## pristine TiN(100) against an amorphous SiO2 surface carrying 4.1 OH groups per nm², initial uptake of WF6 after the inhibitor aniline (100 Pa; a full layer wherever it stays), precursor at 10 Pa
transition-state theory on rev-vdW-DF2//r2SCAN+rVV10 (no better than guessing on published processes) results
remark: this method missed its lab check on sticking probabilities; first steps on ideal surfaces, not a film's selectivity; one patch of a glass that a learned potential made; the slab has a lower form; this approach missed its lab check on selectivity; uptake on TiN(100) is rough
log10(rate on TiN(100) / rate on SiO2) at 250 °C: -8.9
log10(rate on TiN(100) / rate on SiO2) at 400 °C: -6.6
log10(rate on TiN(100) / rate on SiO2) at 550 °C: -5.1